Task: estimate the r2SCAN+rVV10 result for a surface O atom (bonded to H and Si, and to Al of the adsorbate; donating an H bond to O; 0.1 Å below the adsorbate-free surface's top heavy atom) beside the adsorbed product of the step O-H* + AlEt3 → O-AlEt2* + C2H6 on α-cristobalite SiO2(101) with 4.9 single silanols per nm² (coverage 0.61 per nm²) (remark: the product may have lower forms).
Answer: interatomic distance between bonded O and H atoms 0.98 Å, interatomic distance between bonded O and Si atoms 1.68 Å, r(O_surf–Al_ads) 2.01 Å and d(H···O) of the donated H-bond 2.20 Å

Task: estimate the LAK on r2SCAN geometries result for an O atom (bonded to 1 In and 2 Zn at 1.94 to 2.05 Å) in indium zinc oxide (amorphous, 2 In per 1 Zn) (pristine, quenched model 2) (remark: such values missed their lab check; a learned potential made the glass).
Answer: C_Q(¹⁷O) -4.75 MHz

Task: estimate the r2SCAN+rVV10 result for the band of the O-H stretch of OH bonded to two Al (the higher in wavenumber of 2 such; one mode per cell) at the reacting site before the step O-H* + SiH3(NSi2H6) → O-SiH3* + disilazane on hydroxyl-covered (0001) face of alpha-Al2O3 with 15.3 bridged OH groups/nm² (1.4 nm² supercell) (remark: such values missed their lab check in r2SCAN+rVV10).
Answer: harmonic wavenumber 3865 cm^-1, anharmonic frequency (Morse estimate) 3677 cm^-1 and harmonic frequency with H replaced by D 2813 cm^-1

Task: estimate the ωB97M-V/SMD//B3LYP-D4 result for the second transition state in the aqueous cleavage of the Si-H bond of SiF3-H by OH⁻ (3 further explicit waters, etchant at 1 mol/L, associative path; at this point: Si-O forms, Si-H breaks and 3 H transfers).
Answer: Wiberg index of the scissile Si–H bond to the leaving group 0.45, IAO atomic charge at the Si centre 1.82 e, net atomic charge of the leaving H from IAO population analysis -0.30 e and bond order (Wiberg) of the nascent Si–O bond 0.54

Task: estimate the r2SCAN-D4/SMD//B3LYP-D4 with no outer waters and a literature proton hydration energy result for the aqueous half-reaction [Mn(NH3)2(H2O)4]³⁺ + e⁻ ⇌ [Mn(NH3)2(H2O)4]²⁺ (remark: the same calculation in ωB97M-V/SMD missed its lab check; the method's mean absolute error on like measurements is 0.26 V).
Answer: standard potential E° vs. SHE 1.24 V

Q: What does r2SCAN ΔSCF give for a Ga atom (with a share of the trapped electrons; neighbours O at 1.89, 1.89 and 1.91 Å; nearest metal Zn at 2.40 Å; 2.42 Å from the defect) at an O vacancy holding one H (charge -1; as H on metal; the missing O was bonded to 2 Ga and 2 Zn; nearest metals Zn at 2.0 Å, Ga at 2.0 Å, Zn at 2.0 Å, Ga at 2.4 Å and Zn at 3.3 Å) in non-crystalline InGaZnO4 (remark: not checked against measurements; a learned potential made the glass; metals trap two of the electrons, and in HSE06 such forms are almost never as stable as charge +1; without the cell's charged background, about 0.2 eV higher per unit of positive charge)?
A: The Ga 2p XPS binding energy shift vs. the mean over Ga atoms in the defect-free film is -0.56 eV.

Task: estimate the r2SCAN-D4//ωB97X-D3(BJ) result for the gas-phase ion-pair formation e⁻ + In(O2CH)2 → In(O2CH)⁺ + O2CH⁻ + e⁻ (remark: not checked against measurements).
Answer: Eth (thermochemical, 0 K) 7.85 eV

Q: What does r2SCAN+rVV10 give for polar Pca2₁ Hf0.5Zr0.5O2 containing Mg on 3.12% of cation sites together with compensating O-site vacancies on 1.56% of O sites ((001)-oriented film at 0% epitaxial strain, biaxial, one Zr16Hf15MgO63 special quasirandom structure, uniform switching through the Pbcm phase, oxygen ions passing through the cation planes)?
A: The average displacement of the anions with respect to the cations is 0.703 Å and the effective charge of an anion over its travel is -2.00 e.